Relaxed structures from a DFT study of Si on P's site at the Ga core of the 30° Shockley partial in GaP (F-43m)

They can include metastable forms and reference structures, such as a clean host or a free molecule. Learned potentials proposed many of the starting structures, and made any amorphous part.

The defect in the dipole's cell (Ga288P287Si, net moment 1 μB), relaxed in r2SCAN:
576
Lattice="20.6184 -18.908 0.9328 19.5518 18.908 -0.8187 0 0 15.4207" pbc="T T T"
P 12.014 9.04 -0.343
Ga 27.619 9.829 -0.276
P 16.532 5.896 -0.174
Ga 25.435 6.676 -0.196
P 18.738 9.034 -0.157
P 25.409 9.032 -0.201
Ga 14.257 9.825 -0.225
Ga 20.965 9.816 -0.151
P 14.284 12.189 -0.203
P 21.069 2.741 -0.065
Ga 16.598 3.541 -0.11
Ga 23.284 3.53 -0.09
P 23.221 5.888 -0.143
Ga 18.763 6.676 -0.143
P 20.968 12.175 -0.118
Ga 16.523 12.97 -0.128
Ga 23.188 12.959 -0.145
P 23.213 15.319 -0.073
Ga 21.183 0.383 0.049
P 16.595 15.332 -0.047
Ga 18.834 16.129 -0.02
P 12.471 -0.442 0.14
Ga 14.627 0.396 0.053
Ga 25.841 -2.759 0.229
Ga 12.493 -2.808 0.277
Ga 10.315 -6.059 0.449
Si 30.426 -3.44 0.381
Ga 30.412 -5.822 0.475
P 10.346 -3.745 0.456
P 8.069 -6.739 0.57
Ga 5.864 -2.79 0.688
Ga 32.674 -2.739 0.82
P 5.907 -0.413 0.823
Ga 3.759 0.424 0.928
P 39.644 -0.409 1.059
Ga 37.441 0.395 1.113
P 32.939 -0.37 1.215
P 4.059 2.772 1.153
Ga 6.329 3.543 1.218
P 6.384 5.903 1.318
Ga 33.193 3.62 1.429
P 33.205 5.964 1.472
Ga 8.639 6.663 1.5
P 9.214 -0.603 1.615
P 10.986 2.696 1.625
P 30.973 2.907 1.62
Ga 28.755 6.731 1.61
P 28.743 9.075 1.632
Ga 10.9 9.853 1.567
Ga 13.214 3.53 1.733
P 13.162 5.889 1.659
P 26.556 5.908 1.724
Ga 15.399 6.679 1.739
P 15.385 9.04 1.716
Ga 24.297 9.813 1.736
P 17.723 2.747 1.841
P 24.402 2.746 1.842
Ga 26.603 3.549 1.773
P 19.882 5.889 1.793
Ga 22.105 6.672 1.783
P 22.078 9.03 1.773
Ga 17.619 9.821 1.768
P 17.637 12.182 1.801
P 24.294 12.17 1.764
Ga 19.866 12.968 1.82
Ga 24.54 0.386 1.942
Ga 19.946 3.531 1.851
P 19.921 15.33 1.9
Ga 22.146 16.129 1.882
P 15.65 -0.401 2.033
P 22.326 -0.405 1.977
P 28.91 -0.384 1.957
Ga 11.305 0.374 1.994
Ga 17.861 0.392 1.992
Ga 30.982 0.622 2.016
P 18.015 -16.142 2.115
Ga 20.238 -15.343 2.086
P 20.232 -3.543 2.107
Ga 15.777 -2.759 2.132
Ga 22.458 -2.763 2.11
P 20.298 -12.982 2.162
Ga 15.872 -12.175 2.217
Ga 22.529 -12.195 2.173
P 15.869 -9.821 2.242
P 22.55 -9.834 2.201
Ga 24.787 -9.05 2.244
Ga 18.091 -9.041 2.201
P 18.067 -6.684 2.186
P 24.782 -6.687 2.22
Ga 20.292 -5.902 2.171
P 13.572 -3.561 2.221
P 26.961 -3.528 2.218
Ga 29.215 -2.746 2.248
Ga 13.612 -5.92 2.261
Ga 27.025 -5.893 2.278
Ga 9.19 -2.89 2.307
P 29.28 -9.868 2.39
Ga 11.418 -9.073 2.369
P 11.404 -6.724 2.397
P 31.534 -6.69 2.44
Ga 6.956 -5.961 2.511
Ga 33.776 -5.917 2.647
P 6.975 -3.609 2.562
Ga 7.214 0.391 2.63
P 33.856 -3.55 2.726
Ga 36.106 -2.787 2.829
P 2.733 -0.409 2.861
Ga 0.535 0.403 2.916
P 36.336 -0.419 3.027
Ga 34.161 0.404 3.102
P 7.499 2.709 3.133
P 34.263 2.778 3.322
Ga 32.099 6.726 3.42
Ga 9.78 3.445 3.478
Ga 29.859 3.697 3.545
P 9.775 5.833 3.46
P 29.86 6.018 3.538
P 12.019 9.031 3.518
Ga 12.016 6.657 3.565
Ga 14.257 9.826 3.634
Ga 27.63 9.835 3.576
P 14.35 2.74 3.703
P 27.704 2.783 3.71
Ga 16.587 3.53 3.749
P 16.527 5.889 3.682
P 23.226 5.892 3.709
Ga 18.759 6.672 3.713
Ga 25.44 6.686 3.657
P 18.74 9.033 3.698
P 25.415 9.042 3.653
Ga 20.967 9.818 3.704
P 14.279 12.194 3.656
P 20.98 12.181 3.735
Ga 16.52 12.968 3.731
Ga 23.204 12.97 3.709
P 21.072 2.744 3.787
Ga 23.285 3.533 3.763
P 16.585 15.33 3.822
P 23.258 15.334 3.779
Ga 18.82 16.127 3.842
P 19.003 -0.402 3.911
P 25.607 -0.406 3.913
Ga 14.475 0.391 3.931
Ga 21.21 0.386 3.893
Ga 27.786 0.415 3.851
P 21.334 -16.138 4.008
Ga 23.573 -15.34 4.02
Ga 19.113 -2.76 4.026
P 12.231 -0.418 4.039
Ga 16.923 -15.337 4.062
P 16.966 -12.976 4.13
P 23.641 -12.98 4.104
Ga 19.189 -12.19 4.098
P 19.2 -9.83 4.126
Ga 21.429 -9.047 4.125
P 21.411 -6.687 4.108
Ga 16.954 -5.906 4.115
Ga 23.645 -5.909 4.131
P 16.9 -3.549 4.055
P 23.575 -3.549 4.068
Ga 12.439 -2.771 4.136
Ga 25.805 -2.765 4.098
Ga 25.884 -12.198 4.168
P 25.916 -9.833 4.186
Ga 14.76 -9.049 4.182
P 14.738 -6.696 4.173
P 28.172 -6.669 4.24
P 12.545 -9.842 4.265
Ga 28.162 -9.046 4.29
Ga 10.26 -5.901 4.313
Ga 30.421 -5.851 4.329
P 10.222 -3.51 4.326
P 30.431 -3.462 4.266
P 8.061 -6.719 4.425
Ga 5.936 -2.79 4.537
Ga 32.714 -2.768 4.646
P 6.187 -0.423 4.633
Ga 3.94 0.397 4.75
P 39.579 -0.409 4.93
Ga 30.964 0.628 4.926
P 33.021 -0.413 5.011
Ga 37.381 0.4 4.995
P 4.09 2.76 4.999
Ga 6.348 3.533 5.058
P 6.395 5.899 5.162
Ga 33.198 3.62 5.271
P 33.205 5.963 5.331
Ga 8.645 6.663 5.348
P 30.983 2.895 5.424
Ga 10.898 9.856 5.415
P 10.944 2.671 5.505
P 13.152 5.87 5.521
Ga 28.749 6.739 5.49
P 28.741 9.081 5.493
Ga 13.195 3.504 5.6
Ga 26.587 3.562 5.629
P 19.884 5.888 5.646
P 26.548 5.918 5.584
Ga 15.393 6.668 5.595
Ga 22.106 6.67 5.637
P 15.384 9.032 5.57
P 22.077 9.028 5.627
Ga 17.62 9.815 5.623
Ga 24.296 9.809 5.592
P 24.289 12.164 5.625
P 17.728 2.746 5.693
P 24.39 2.748 5.7
Ga 19.949 3.53 5.704
P 17.64 12.177 5.652
Ga 19.87 12.967 5.671
P 19.93 15.329 5.746
Ga 22.154 16.135 5.723
P 15.671 -0.407 5.829
P 22.298 -0.407 5.847
P 29.016 -0.367 5.755
Ga 17.875 0.391 5.812
Ga 24.499 0.388 5.824
Ga 20.228 -15.34 5.946
P 18.002 -16.14 5.978
P 20.293 -12.98 6.019
Ga 22.525 -12.188 6.03
P 18.064 -6.685 6.047
Ga 20.289 -5.904 6.03
P 13.574 -3.567 6.042
P 20.223 -3.546 5.971
Ga 15.778 -2.764 5.971
Ga 22.444 -2.764 5.974
Ga 11.176 0.365 6.044
Ga 15.871 -12.176 6.074
P 15.868 -9.822 6.103
P 22.55 -9.828 6.057
Ga 18.09 -9.042 6.059
Ga 24.789 -9.046 6.102
P 24.785 -6.682 6.075
Ga 13.616 -5.925 6.101
Ga 27.027 -5.892 6.142
P 26.988 -3.523 6.058
Ga 29.238 -2.72 6.113
P 29.282 -9.866 6.244
Ga 11.418 -9.077 6.192
P 11.406 -6.729 6.189
P 31.532 -6.673 6.303
Ga 6.95 -5.972 6.378
Ga 9.158 -2.887 6.375
Ga 33.779 -5.91 6.51
P 6.952 -3.625 6.455
P 33.823 -3.54 6.604
P 2.764 -0.401 6.65
Ga 36.085 -2.772 6.685
Ga 0.559 0.404 6.722
Ga 7.083 0.41 6.684
P 36.242 -0.401 6.904
Ga 34.029 0.429 7.029
P 7.462 2.738 7.01
P 9.156 -0.596 7.063
P 34.231 2.79 7.188
Ga 9.757 3.466 7.347
P 9.766 5.847 7.317
Ga 32.087 6.731 7.279
Ga 29.873 3.601 7.401
P 29.87 5.956 7.385
Ga 12.011 6.665 7.418
P 12.017 9.041 7.369
Ga 27.619 9.829 7.434
P 27.696 2.777 7.549
P 16.534 5.895 7.536
Ga 25.432 6.681 7.519
P 25.408 9.035 7.511
Ga 14.26 9.825 7.485
P 14.285 12.192 7.508
P 14.375 2.737 7.556
P 21.065 2.742 7.646
Ga 16.599 3.539 7.601
Ga 23.279 3.531 7.624
P 23.219 5.889 7.568
Ga 18.765 6.674 7.568
P 18.741 9.032 7.553
Ga 20.967 9.814 7.56
P 20.971 12.174 7.591
Ga 16.527 12.97 7.58
Ga 23.19 12.959 7.565
P 23.217 15.318 7.636
P 25.651 -0.398 7.74
Ga 27.855 0.425 7.659
P 16.592 15.333 7.661
Ga 18.833 16.132 7.688
P 18.962 -0.401 7.775
Ga 14.629 0.394 7.764
Ga 21.176 0.384 7.759
P 21.342 -16.139 7.854
Ga 16.904 -15.343 7.923
Ga 23.581 -15.342 7.864
P 16.879 -3.544 7.914
P 23.591 -3.545 7.915
Ga 19.095 -2.758 7.883
Ga 25.824 -2.756 7.95
P 12.472 -0.443 7.851
P 16.96 -12.98 7.988
P 23.644 -12.982 7.951
Ga 19.185 -12.193 7.955
Ga 25.89 -12.208 8.017
P 19.201 -9.832 7.982
P 25.917 -9.84 8.04
Ga 14.747 -9.047 8.039
Ga 21.43 -9.047 7.982
P 14.722 -6.69 8.031
P 21.415 -6.687 7.963
Ga 16.941 -5.903 7.972
Ga 23.648 -5.906 7.988
Ga 12.493 -2.808 7.987
P 12.525 -9.822 8.121
Ga 28.161 -9.051 8.148
P 28.168 -6.673 8.101
P 30.426 -3.458 8.113
Ga 10.315 -6.059 8.16
Ga 30.412 -5.847 8.196
P 10.347 -3.745 8.166
P 8.07 -6.738 8.28
Ga 5.867 -2.791 8.398
Ga 32.694 -2.711 8.535
P 5.908 -0.413 8.533
Ga 3.76 0.424 8.637
P 39.629 -0.405 8.762
Ga 37.421 0.396 8.817
P 32.859 -0.358 8.927
P 4.06 2.772 8.864
Ga 6.33 3.544 8.929
P 6.385 5.905 9.029
Ga 33.16 3.607 9.151
P 33.199 5.955 9.185
Ga 8.64 6.663 9.211
P 9.214 -0.603 9.326
P 10.986 2.695 9.335
P 30.951 2.883 9.321
Ga 28.754 6.731 9.325
P 28.742 9.076 9.341
Ga 10.897 9.857 9.272
Ga 13.216 3.527 9.442
P 13.164 5.885 9.367
P 26.554 5.908 9.435
Ga 15.401 6.678 9.448
P 15.387 9.039 9.425
Ga 24.298 9.814 9.449
Ga 26.603 3.548 9.495
P 19.883 5.888 9.505
Ga 22.106 6.671 9.497
P 22.079 9.03 9.485
Ga 17.622 9.82 9.477
P 17.639 12.182 9.509
P 24.294 12.17 9.476
Ga 19.868 12.968 9.528
P 28.882 -0.396 9.609
P 17.723 2.746 9.554
P 24.399 2.746 9.553
Ga 19.947 3.53 9.564
P 19.925 15.33 9.604
Ga 22.148 16.13 9.59
P 15.652 -0.401 9.745
P 22.316 -0.406 9.687
Ga 11.306 0.374 9.704
Ga 17.863 0.392 9.705
Ga 24.525 0.386 9.659
P 18.008 -16.143 9.826
Ga 20.233 -15.344 9.795
P 20.227 -3.545 9.817
Ga 15.777 -2.759 9.844
Ga 22.451 -2.764 9.822
P 20.295 -12.984 9.872
Ga 15.863 -12.18 9.93
Ga 22.528 -12.197 9.884
P 22.549 -9.835 9.912
Ga 18.088 -9.044 9.912
P 18.065 -6.686 9.896
P 24.778 -6.69 9.931
Ga 20.289 -5.904 9.882
P 13.571 -3.561 9.932
P 26.97 -3.538 9.914
P 15.867 -9.825 9.953
Ga 24.787 -9.053 9.957
Ga 13.612 -5.921 9.972
Ga 27.017 -5.9 10.005
Ga 9.191 -2.891 10.018
Ga 29.209 -2.723 9.962
Ga 30.935 0.624 9.953
P 29.28 -9.866 10.104
Ga 11.417 -9.073 10.081
P 11.404 -6.724 10.108
P 31.533 -6.671 10.159
Ga 6.957 -5.962 10.222
P 6.976 -3.61 10.272
Ga 7.214 0.391 10.34
Ga 33.785 -5.914 10.36
P 33.839 -3.55 10.443
Ga 36.104 -2.783 10.532
P 2.73 -0.408 10.567
Ga 0.53 0.403 10.62
P 36.333 -0.42 10.732
Ga 34.14 0.361 10.828
P 7.499 2.708 10.843
P 34.247 2.754 11.03
Ga 32.095 6.726 11.133
Ga 9.779 3.445 11.187
P 9.775 5.832 11.17
P 29.858 6.018 11.249
P 12.02 9.028 11.218
Ga 29.88 3.694 11.26
Ga 12.016 6.656 11.268
Ga 14.257 9.826 11.34
Ga 27.631 9.833 11.288
P 14.35 2.74 11.414
P 27.72 2.764 11.407
P 16.527 5.889 11.393
P 23.228 5.89 11.422
Ga 18.759 6.673 11.424
Ga 25.443 6.684 11.37
P 18.74 9.034 11.408
P 25.416 9.041 11.365
Ga 20.967 9.819 11.415
P 14.28 12.192 11.366
P 20.98 12.181 11.446
Ga 16.521 12.968 11.438
Ga 23.203 12.97 11.42
Ga 27.791 0.383 11.548
P 21.075 2.743 11.501
Ga 16.587 3.53 11.461
Ga 23.289 3.53 11.478
P 16.591 15.329 11.519
P 23.258 15.335 11.489
Ga 18.823 16.127 11.544
P 19.006 -0.402 11.625
P 25.601 -0.41 11.618
Ga 14.475 0.391 11.643
Ga 21.215 0.386 11.611
P 21.332 -16.138 11.716
Ga 23.572 -15.34 11.73
Ga 19.114 -2.76 11.738
P 12.231 -0.418 11.749
Ga 16.903 -15.347 11.771
P 16.961 -12.983 11.84
P 23.641 -12.981 11.814
Ga 19.184 -12.194 11.808
P 19.198 -9.833 11.836
Ga 21.427 -9.049 11.836
P 21.409 -6.689 11.818
Ga 16.954 -5.906 11.826
Ga 23.642 -5.91 11.845
P 23.578 -3.551 11.768
P 16.9 -3.548 11.767
Ga 12.44 -2.771 11.847
Ga 25.809 -2.766 11.811
Ga 25.884 -12.199 11.879
P 25.916 -9.833 11.897
Ga 14.759 -9.049 11.893
P 14.738 -6.695 11.884
P 30.429 -3.441 11.941
P 12.546 -9.841 11.975
Ga 28.162 -9.044 12.006
P 28.173 -6.668 11.956
Ga 10.26 -5.901 12.024
P 10.222 -3.51 12.037
P 8.062 -6.721 12.136
Ga 30.418 -5.832 12.055
Ga 5.936 -2.79 12.247
P 6.185 -0.423 12.342
Ga 32.724 -2.749 12.384
Ga 30.997 0.617 12.445
Ga 3.938 0.396 12.458
P 39.583 -0.41 12.637
Ga 37.385 0.398 12.702
P 4.089 2.758 12.709
P 33.052 -0.416 12.774
Ga 6.346 3.531 12.768
P 6.394 5.896 12.872
Ga 33.187 3.616 12.978
P 33.209 5.961 13.039
P 30.993 2.868 13.135
Ga 8.643 6.663 13.058
Ga 10.901 9.853 13.115
P 10.943 2.672 13.215
P 13.15 5.872 13.229
Ga 28.753 6.736 13.201
P 28.742 9.079 13.206
Ga 13.194 3.506 13.309
Ga 26.606 3.546 13.327
P 26.555 5.907 13.292
Ga 15.391 6.669 13.304
Ga 22.107 6.67 13.348
P 15.382 9.033 13.28
P 22.077 9.028 13.338
Ga 17.618 9.817 13.333
Ga 24.296 9.809 13.302
P 24.288 12.164 13.336
P 29.05 -0.341 13.429
P 17.728 2.747 13.404
P 24.402 2.745 13.412
Ga 19.951 3.53 13.415
P 19.884 5.888 13.357
P 17.638 12.179 13.363
Ga 19.868 12.968 13.38
Ga 22.152 16.134 13.433
P 15.672 -0.406 13.541
Ga 17.877 0.391 13.525
Ga 24.521 0.384 13.541
P 19.927 15.33 13.454
P 22.312 -0.406 13.563
P 18 -16.141 13.683
Ga 20.226 -15.341 13.653
P 20.292 -12.98 13.728
Ga 22.523 -12.189 13.74
Ga 20.291 -5.903 13.741
P 20.23 -3.544 13.68
P 26.994 -3.514 13.748
Ga 15.78 -2.763 13.682
Ga 22.455 -2.765 13.683
Ga 15.871 -12.176 13.782
P 15.87 -9.821 13.813
P 22.549 -9.829 13.766
Ga 18.091 -9.041 13.769
Ga 24.788 -9.045 13.813
P 18.066 -6.684 13.757
P 24.787 -6.682 13.785
Ga 13.617 -5.924 13.812
P 13.575 -3.566 13.753
Ga 29.251 -2.682 13.825
Ga 11.175 0.365 13.754
Ga 11.418 -9.076 13.902
P 11.407 -6.729 13.899
Ga 27.03 -5.882 13.861
P 29.282 -9.869 13.956
P 31.534 -6.692 14.009
Ga 6.95 -5.972 14.088
Ga 9.158 -2.887 14.086
Ga 33.775 -5.909 14.22
P 6.951 -3.625 14.166
P 33.853 -3.547 14.316
Ga 36.098 -2.777 14.386
P 2.764 -0.402 14.36
Ga 0.56 0.402 14.432
Ga 7.082 0.409 14.394
P 36.282 -0.407 14.625
Ga 34.081 0.43 14.725
P 7.461 2.737 14.721
P 9.156 -0.596 14.772
P 34.245 2.793 14.889
P 9.766 5.847 15.027
Ga 32.092 6.734 14.983
Ga 9.756 3.466 15.057
Ga 29.891 3.596 15.083
P 29.878 5.953 15.099
Ga 12.01 6.667 15.128
Ga 27.91 0.424 15.349
P 14.373 2.74 15.267
P 27.713 2.776 15.262
P 18.967 -0.4 15.486
P 25.691 -0.397 15.46
P 21.34 -16.14 15.563
Ga 16.913 -15.338 15.631
Ga 23.579 -15.345 15.574
P 16.884 -3.543 15.624
P 23.601 -3.541 15.625
Ga 19.101 -2.757 15.593
P 16.965 -12.977 15.697
P 23.641 -12.986 15.661
Ga 19.188 -12.19 15.665
Ga 25.885 -12.213 15.727
P 19.204 -9.83 15.692
P 25.91 -9.849 15.749
Ga 14.75 -9.045 15.748
Ga 21.432 -9.045 15.692
P 14.723 -6.688 15.742
P 21.418 -6.685 15.673
Ga 16.943 -5.902 15.682
Ga 23.652 -5.903 15.697
P 12.527 -9.82 15.831
P 28.171 -6.69 15.806
Ga 28.15 -9.053 15.856
